Computed values

the reaction CH3CH2OH* + Cl* → CH3CH2O* + HCl* on the Mo(110) surface was studied in RPBE//rev-vdW-DF2, where its barrier height from the separately adsorbed reactants equals 1.43 eV.

the reaction CH3C(CH)CHC(CH3)CH2O* + O* → CH3C(C)CHC(CH3)CH2O* + OH* on the Ru(10-11) surface was studied in optB88-vdW//rev-vdW-DF2 (remark: the same calculation in rev-vdW-DF2 missed its lab check), where its barrier height from the separately adsorbed reactants equals 1.31 eV.

the reaction Rh(cod)(Cp)* + O* → Rh(cyclo[CCHCHCHCH])(cod)* + OH* on Rh(111) precovered with 5.1 O per nm² (1.57 nm² cell, cod: 1,5-cyclooctadiene) was studied in optB88-vdW//rev-vdW-DF2 (remark: the same calculation in rev-vdW-DF2 missed its lab check on clean surfaces' barriers; the barrier may be too high, as the path starts above the reactants' lowest state; a lower path, on which other bonds change too, may exist), where its barrier height from the separately adsorbed reactants equals 1.17 eV.

the reaction Ir(MeCp)(chd)* + O* → Ir(cyclo[C(CH2)CHCHCHCH])(chd)* + OH* on Ir(111) (chd: 1,3-cyclohexadiene) was studied in RPBE//rev-vdW-DF2, where its barrier height from the separately adsorbed reactants equals 1.07 eV.